Mg replacing Co at the coincident-site interface formed by Si-terminated CoSi₂(111) and Ta-terminated WC-type TaN(0001), one solute atom per 0.86 nm², matched at 7:12 surface cells, rotated by 10.9°, TaN strained by -2.2% and -2.2% | RPBE (remark: the same calculation in r2SCAN missed its lab check; an idealized interface, with no sites tried inside the TaN; the conductor would break within itself first) | ΔW_sep per solute atom (Rice-Wang), solute on the CoSi₂ fracture surface, negative for embrittlement: -0.97 eV
bcc Mo Σ3 (111)[11̄0] symmetric tilt grain boundary containing V solute, one solute atom per 0.69 nm² | DFT-r2SCAN (remark: only its sign was checked against measurements) | ΔW_sep per solute atom (Rice-Wang), as-cleaved solute site, negative for embrittlement: 0.23 eV | work of separation with solute minus that without, per area (solute not moved to another surface site after cleavage): 0.05 J/m^2
B_Si at the coincidence-site-lattice interface between Si-terminated NiSi₂(111) and O-terminated α-quartz SiO₂(0001), one solute atom per 0.88 nm², matched at 7:4 surface cells, rotated by 19.1°, SiO2 strained by 2.4% and 2.4% | DFT-r2SCAN (remark: this method missed its lab check; an idealized interface, with no sites tried inside the SiO2; the partner has distorted; the conductor would break within itself first; the bare oxygen-rich face may have a lower form) | ΔW_sep per solute atom (Rice-Wang), solute on the NiSi₂ fracture surface, negative for embrittlement: 0.14 eV | areal change in work of separation caused by the solute (negative if embrittling), solute on the NiSi₂ fracture surface: 0.03 J/m^2
Cu at the coincidence interface of Rh(111) with Ti(0001), one solute atom per 1.00 nm², matched at 16:13 surface cells, rotated by 13.9°, Ti strained by 1.6% and 1.6% | DFT-r2SCAN (remark: this method missed its lab check; an idealized interface, with no sites tried inside the Ti; a lower structure may exist; the conductor would break within itself first) | change in ideal work of separation per segregant atom, Rice-Wang thermodynamic model, segregant on the Rh fracture surface (negative if embrittling): -0.16 eV | areal change in interface separation energy caused by the solute, solute left on the Rh surface: -0.03 J/m^2
interstitial F at the (112)[11̄0] symmetric tilt grain boundary in C11b MoSi₂, one solute atom per 0.82 nm² | DFT-PBEsol (remark: not checked against measurements; on the faces it's nearly two separate defects) | change in Griffith work of interfacial separation per solute atom (Rice-Wang, negative if embrittling), solute at the energetically preferred site on either fracture surface: -3.17 eV
Ar-doped Σ17(410)[001] symmetric tilt grain boundary in fcc Cu, one solute atom per 0.79 nm² | DFT-r2SCAN (remark: only its sign was checked against measurements) | ΔW_sep per solute atom (Rice-Wang), as-cleaved solute site, negative for embrittlement: -3.47 eV | work of separation with solute minus that without, per area (solute not moved to another surface site after cleavage): -0.70 J/m^2
Ti-for-Si substitution at the Σ5 (310)[001] STGB of fluorite NiSi₂, one solute atom per 0.92 nm² | DFT-PBEsol (remark: not checked against measurements; may depend strongly on the coverage; the fracture surfaces are metastable; the cut leaves faces that lie above the crystal's plain ones) | change in Griffith work of interfacial separation per solute atom (Rice-Wang, negative if embrittling), solute at the energetically preferred site on either fracture surface: 0.87 eV
Mn-for-Ni substitution at the coincidence-type interphase boundary between (110)-oriented NiAl and (0001)-oriented Ru, one solute atom per 0.93 nm², matched at 8:15 surface cells, rotated by 30°, Ru strained by -0.2% and -2.2% | RPBE (remark: the same calculation in r2SCAN missed its lab check; an idealized interface, with no sites tried inside the Ru; the conductor would break within itself first) | change in ideal work of separation per segregant atom, Rice-Wang thermodynamic model, segregant on the Ru fracture surface (negative if embrittling): 0.90 eV